* Be2ZnSe3 [Cc, #9]: TASK computed E_g 4.00 eV